Task: estimate the DFT (r2SCAN) result for Ag6CdGa [P4/mmm].
Answer: magnetic moment per atom 0.00 μB per atom

Task: estimate the r²SCAN+rVV10 result for CdSiAsP [Cc].
Answer: magnetic moment per atom 0.00 μB per atom

Q: What does r²SCAN+rVV10 give for NaYSe2O6 [Pna21]?
A: The magnetic moment per atom is 0.00 μB per atom.

Q: What does DFT (r2SCAN) give for Sn4NiEr [Cmmm] (remark: 4f moments left out)?
A: The magnetic moment per atom is 0.00 μB per atom.

Task: estimate the r²SCAN+rVV10 result for Sc3YS6 [R-3].
Answer: magnetic moment per atom 0.00 μB per atom

Q: What does DFT (r2SCAN) give for SmAgIn2 [P4/mbm] (remark: 4f moments left out)?
A: The magnetic moment per atom is 0.00 μB per atom.

Q: What does DFT (r2SCAN) give for AlAu6Mg8 [R-3]?
A: The magnetic moment per atom is 0.00 μB per atom.

Q: What does DFT (r2SCAN) give for HfMoO4 [C2/m]?
A: The magnetic moment per atom is 0.00 μB per atom.

Q: What does r²SCAN+rVV10 give for ZnGdSi3 [Cmmm]?
A: The magnetic moment per atom is 0.00 μB per atom.

Q: What does DFT (PBEsol) give for AlZn2Sc3 [Cmmm]?
A: The magnetic moment per atom is 0.00 μB per atom.

Task: estimate the hybrid DFT (HSE06) result for Al2CaP2 [P63/mmc].
Answer: magnetic moment per atom 0.00 μB per atom

Q: What does DFT (r2SCAN) give for Sn2GdLi [P4/mmm]?
A: The magnetic moment per atom is 0.00 μB per atom.

Q: What does vdW-DF3-opt2 give for BeZnO2 [Pna21]?
A: The magnetic moment per atom is 0.00 μB per atom.

Q: What does r²SCAN+U give for Mn2CaO4 [P21/c]?
A: The magnetic moment per atom is 0.00 μB per atom.

Task: estimate the DFT (r2SCAN) result for RuMo2Nb3 [Cmmm].
Answer: magnetic moment per atom 0.00 μB per atom

Task: estimate the DFT (r2SCAN) result for Al4Co5Ge [P4/mmm] (remark: the magnetic order is undecided).
Answer: magnetic moment per atom 0.00 μB per atom

Q: What does DFT (r2SCAN) give for ScZr4Te8 [R-3m]?
A: The magnetic moment per atom is 0.00 μB per atom.

Q: What does DFT (r2SCAN) give for NaNbO2 [P63/mmc]?
A: The magnetic moment per atom is 0.00 μB per atom.

Q: What does DFT (r2SCAN) give for InHf4C3 [P63/mmc]?
A: The magnetic moment per atom is 0.00 μB per atom.

Task: estimate the r²SCANh result for Nb2LiO5 [P-1] (remark: the magnetic order is undecided).
Answer: magnetic moment per atom 0.12 μB per atom

Q: What does hybrid DFT (HSE06) give for PaLi3O4 [I4/mmm]?
A: The magnetic moment per atom is 0.00 μB per atom.

Q: What does DFT (r2SCAN) give for Rh3Cr [Pm-3m]?
A: The magnetic moment per atom is 0.00 μB per atom.

Task: estimate the r²SCAN+rVV10 result for Mg4TeSe2S [P63/mmc].
Answer: magnetic moment per atom 0.00 μB per atom

Task: estimate the DFT (r2SCAN) result for Sr3Ge2O7 [I4/mmm].
Answer: magnetic moment per atom 0.00 μB per atom